{"formula": "Eu6H26Mg7", "sg": "C2/m", "xc": "DFT-r2SCAN", "mean Bader atomic volume of europium [Å3]": 19.9, "mean Bader atomic volume of magnesium [Å3]": 5.6, "mean Bader atomic volume of hydrogen [Å3]": 10.9}
{"formula": "Ag5S", "sg": "Cmmm", "xc": "DFT-r2SCAN", "mean Bader atomic volume of silver [Å3]": 17.0, "mean Bader atomic volume of sulfur [Å3]": 19.7}
{"formula": "LaFeZr2N4", "sg": "Cmcm", "xc": "DFT-r2SCAN", "mean Bader atomic volume of lanthanum [Å3]": 18.2, "mean Bader atomic volume of iron [Å3]": 9.5, "mean Bader atomic volume of zirconium [Å3]": 11.3, "mean Bader atomic volume of nitrogen [Å3]": 13.2}
{"formula": "C2H9N4O5P", "sg": "P-1", "xc": "r²SCAN+rVV10", "mean Bader atomic volume of carbon [Å3]": 4.1, "mean Bader atomic volume of hydrogen [Å3]": 2.3, "mean Bader atomic volume of phosphorus [Å3]": 2.9, "mean Bader atomic volume of oxygen [Å3]": 17.6, "mean Bader atomic volume of nitrogen [Å3]": 16.0}
{"formula": "O2SY2", "sg": "Immm", "xc": "DFT-r2SCAN", "mean Bader atomic volume of yttrium [Å3]": 13.7, "mean Bader atomic volume of oxygen [Å3]": 16.0, "mean Bader atomic volume of sulfur [Å3]": 37.4}
{"formula": "Na5TcO6", "sg": "C2/m", "xc": "DFT-r2SCAN", "mean Bader atomic volume of sodium [Å3]": 7.9, "mean Bader atomic volume of technetium [Å3]": 8.5, "mean Bader atomic volume of oxygen [Å3]": 15.5}
{"formula": "Sr2Ni3CuAs4", "sg": "P-4m2", "xc": "DFT-r2SCAN", "mean Bader atomic volume of strontium [Å3]": 17.1, "mean Bader atomic volume of nickel [Å3]": 14.0, "mean Bader atomic volume of copper [Å3]": 14.0, "mean Bader atomic volume of arsenic [Å3]": 21.2}
{"formula": "CuLuPbSSe2", "sg": "Cmcm", "xc": "DFT-r2SCAN", "mean Bader atomic volume of lead [Å3]": 24.0, "mean Bader atomic volume of lutetium [Å3]": 13.9, "mean Bader atomic volume of copper [Å3]": 13.4, "mean Bader atomic volume of selenium [Å3]": 29.5, "mean Bader atomic volume of sulfur [Å3]": 24.3}